Simulation summary

[r²SCAN] BaIrIn6 (space group P4/mmm): net magnetization = 0.00 μB per atom
[r2SCAN+rVV10] CsIr2P2 (space group I4/mmm): net magnetization = 0.00 μB per atom
[LDA] Zr4MoGe3 (space group I4/mcm): net magnetization = 0.00 μB per atom
[r²SCAN] Y2Ti(AsF6)4F6 (space group P-1): net magnetization = 0.00 μB per atom
[r2SCAN+rVV10] BaIn2Te4 (space group Cccm): net magnetization = 0.00 μB per atom
[r²SCAN] Sc6Os6Ga16Sn (space group Fm-3m): net magnetization = 0.00 μB per atom
[r2SCAN+rVV10] MnW16ReS36 (space group Pm): net magnetization = 0.00 μB per atom
[r²SCAN] Ba3Lu3IrO9 (space group R3): net magnetization = 0.00 μB per atom
[r²SCAN] Y3AlO6 (space group R-3): net magnetization = 0.00 μB per atom
[r²SCAN] ScPt5Ga2 (space group I4/mmm): net magnetization = 0.00 μB per atom
[r²SCAN] La2Co14B (space group P42/mnm): net magnetization = 1.31 μB per atom; vs observed: La2Co14B (phase not stated): saturation moment per atom 1.14 μB (4.2 K)
[r²SCAN] ZrSnO3 (space group P21/c): net magnetization = 0.00 μB per atom
[r²SCAN] half-Heusler MnPtSb: net magnetization = 1.39 μB per atom; vs observed: saturation moment per atom 1.32 μB (C1b)
[r²SCAN] VFe7Co4 (space group Immm): net magnetization = 2.06 μB per atom
[r2SCAN+U] TiNb2O7 (space group C2/m): net magnetization = 0.00 μB per atom
[r2SCAN+U] Ba3Fe2TiO8 (space group P4/mmm): net magnetization = 0.00 μB per atom